TASK on r²SCAN geometries gives Si3Ge (P-4m2) with As on 3.12% of the Ge sites (3.8×10²⁰ cm⁻³) (ordered alloy, periodic array of neutral dopants, at the undoped r2SCAN lattice, no spin-orbit coupling) (remark: not checked against measurements) a number of free electrons per dopant of 1.
r²SCAN ΔSCF gives C on B's site in BN (F-43m) (charge +1, atom: C with 4 N at 1.51 Å, part of the defect) (remark: such values missed their lab check) a core-level C 1s binding-energy shift (relative to C on N's site at charge -1) of 9.69 eV, an initial-state part of the C 1s shift (relative to C on N's site at charge -1) of 9.95 eV and a final-state (screening) part of the C 1s shift (relative to C on N's site at charge -1) of -0.26 eV.
r²SCAN predicts that cleavage along a (111) plane doped with Nb at Cu sites in cubic Cu (Fm3̄m) (Γ_Nb = 4.52 nm⁻² (1 per 4 primitive 2D cells), cell charge q = 0, cleaved between atomic planes spaced by 2.06 Å) has a largest atomic magnetic moment (at a rigid opening of 2.2 Å) of 0.52 μB and a largest atomic magnetic moment (rigidly separated, far apart) of 0.51 μB.
r²SCAN+rVV10 gives wurtzite AlN with Sr on 8.33% of the cation sites and Ti on 8.33% of the cation sites (stress-free, one quasi-random Al40Sr4Ti4N48 cell) an effective coordination number of N of 3.7 and a mean bond length of N of 1.907 Å.